Simulation summary

the oxygen vacancy with an added hydrogen atom near the interface of monoclinic HfO2(001) deposited on amorphous SiO2 (z = 0.8 Å into m-HfO2, with z = 0 at interface 2) was studied in HSE06 hybrid DFT (remark: one site in one model; the defect moves or rebonds away from this site; the passivant doesn't stay bonded at the defect; includes a wider rearrangement of the stack; its depth differs with its charge; not checked against measurements), where its passivation reaction energy (negative if exothermic) exchanging atoms with H2 molecules (Fermi level at mid-gap of monoclinic HfO2) equals -0.11 eV.